With DFT (LDA), we obtain for a neutral nitrogen vacancy (V_N) (site 1 of 3) in Zr5TiN6 in P-3m1, no. 164 (cell size N_atoms = 36) a density of states within about 0.4 eV of the Fermi level of 0.361 states/eV per atom.
With DFT (LDA), we obtain for the (100) surface of U2Ir2Sn in P4/mbm, no. 127 (11.4 Å thick film) (remark: doubtful: it includes the strain energy of another functional's geometry) a surface energy of 2.07 J/m2.
With DFT-r2SCAN, we obtain for Au9Cu2Ag in Cmmm, no. 65 a density of states within about 0.4 eV of the Fermi level of 0.262 states/eV per atom, a highest zone-centre vibration of the computed cell of 179.4 cm⁻¹ and an energy of mixing from Au3Cu and Au3Ag in the P4/mmm structure of 19.35 meV/atom.
Calculations on the (110) surface of RbAlS2 in Ama2, no. 40 (5.2 Å thick film) with DFT-PBEsol yield an ionization energy of 5.18 eV.
With DFT-HSE06, we obtain for a neutral In-on-Pd antisite (site 2 of 2) in Pd4AuIn3 in P4/mmm (32-atom cell) a density of states within about 0.4 eV of the Fermi level of 0.275 states/eV per atom.
Calculations on the (110) surface of Sn in Pa-3 (8.5 Å film) with BEEF-vdW yield a density of states within about 0.2 eV of the Fermi level of 0.533 states/eV per atom.
Calculations on gallium orthoniobate in I-4, no. 82 with vdW-DF-cx yield a calculated widest gap near the Fermi level of 5.053 eV and a calculated gap between filled and empty levels of 5.053 eV.
Calculations on the (110) surface of Hf3MoRu2 in P4/mmm, no. 123 (6.8 Å thick film) with DFT-r2SCAN yield a surface energy of 2.54 J/m2.
Calculations on TiAuCuIn in F-43m with DFT-r2SCAN yield a calculated band gap of 0.00 eV.
Calculations on the (010) surface of PbSnSTe in Cm, no. 8 (10.7 Å thick film) with DFT-HSE06 yield an ionization energy of 4.69 eV.
With HISS, we obtain for Sn2CdTeS2 in Cmcm, no. 63 a volume of 26.7 Å³/atom.
With DFT-r2SCAN, we obtain for nickel at the iron position (Ni_Fe) in RbFeS2 in Immm, no. 71 (1/8 substitution) a lattice constant a of 5.420 Å, a lattice constant b of 6.911 Å, a lattice constant c of 11.50 Å, a mean distance from the doped site to its 4 nearest neighbours of 2.193 Å and a change in volume per atom of -0.547 %.
Calculations on As substituting for P in Cu3PS4 in I-42m (1 in 4) with DFT-PBEsol yield a median energy of the optical transitions of 3.312 eV.
With DFT-PBEsol, we obtain for the (100) surface of KGdTe4 in P4/nbm, no. 125 (10.1 Å thick film) an ionization energy of 4.71 eV.
Calculations on bismuth at the silicon position (Bi_Si) (site 1 of 2) in y-YPS (1/8 substitution) with DFT (LDA) yield a net spin moment of the cell of 1 μB and a largest spin moment on one atom of 0.234 μB.
With DFT-HSE06, we obtain for ScCuOS in P4/nmm, no. 129 (remark: doubtful: it includes the strain energy of another functional's geometry) an energy of formation of -2.06 eV/atom.